Simulation summary

Compound & Symmetry & Case & Method & Remark & Smallest-magnitude principal value of the ¹¹⁹Sn hyperfine tensor [MHz] & Principal ¹¹⁹Sn hyperfine coupling constant of intermediate magnitude [MHz] & tin-119 hyperfine tensor eigenvalue with the largest absolute value [MHz] \\
\hline
rutile SnO2 & P42/mnm & F on O's site next to a vacancy of Sn, charge -2, spin 1/2, about C1 symmetry, nucleus: Sn with 6 O at 1.97 to 2.10 Å, 5.05 Å from the atom with the most spin & HSE & the isotropic part lacks core polarization & 10.6 & 13.2 & 13.2 \\